First-principles data

InGaZnO$_4$ in a low-density amorphous state at 5.53 g/cm³, In atom (neighbours O at 2.01, 2.06, 2.07 and 2.13 Å; nearest metal In at 3.18 Å; 3.41 Å from the defect) at an O vacancy (charge +1; the missing O was bonded to 1 In, 1 Ga and 1 Zn; nearest metals In at 2.3 Å, Zn at 2.3 Å, Ga at 2.6 Å, Zn at 3.2 Å and Zn at 3.4 Å) / r2SCAN meta-GGA (remark: a learned potential made the glass; it may ionize in a larger cell) / N$_s$↑ − N$_s$↓ in the atom's PAW sphere 0.004 electrons / n$_p$↑ − n$_p$↓ within the atomic PAW sphere 0.000 electrons / d component of the site-projected spin magnetisation (PAW sphere) -0.001 electrons